We ran DFT (LDA) on a gold-on-platinum substitution in Zr$_2$PtNi$_2$ [P4/mbm] (substituted fraction x = 1/6) and found that its DOS within ~0.4 eV of E$_F$ is 0.685 states/eV per atom.

When Ce$_3$FeAlS$_7$ [P6$_3$] is calculated with DFT (PBEsol), the DOS within ~0.4 eV of E$_F$ is 2.176 states/eV per atom, the spin polarisation in the vicinity of the Fermi level is 54.26 % and the highest spin moment of any atom is 2.099 Bohr magnetons.

We ran DFT (PBEsol) on a neutral H interstitial in tetragonal GeP [I4mm] (32-atom cell) and found that its DOS within ~0.4 eV of E$_F$ is 0.252 states/eV per atom.

When a neutral niobium interstitial in ordered YTa$_{0.5}$Nb$_{0.5}$Si [P$\bar{4}$m2] (24-atom host supercell) is calculated with HSE12, the DOS within ~0.4 eV of E$_F$ is 0.542 states/eV per atom.

We ran DFT (PBEsol) on Ni substituting for Rh in MgFeRhPt [F-43m] (1 in 8) and found that its DOS within ~0.4 eV of E$_F$ is 0.874 states/eV per atom, its spin polarisation in the vicinity of the Fermi level is -72.25 %, its total magnetic moment per cell is 32.12 Bohr magnetons and its highest spin moment of any atom is 3.230 Bohr magnetons.

When a tungsten-on-molybdenum substitution in Mo$_3$Zn [Pm$\bar{3}$n] (substituted fraction x = 1/24) is calculated with r2SCAN+rVV10, the DOS within ~0.4 eV of E$_F$ is 0.660 states/eV per atom.

We ran DFT (PBEsol) on a neutral aluminum interstitial in Ga$_3$Al$_3$N$_5$P [Cm] (36-atom host supercell) and found that its DOS within ~0.4 eV of E$_F$ is 0.132 states/eV per atom.

We ran DFT (r2SCAN) on Na substituting for Ca in CaYNi2As2 [P-3m1] (1 in 4) and found that its DOS within ~0.4 eV of E$_F$ is 0.534 states/eV per atom.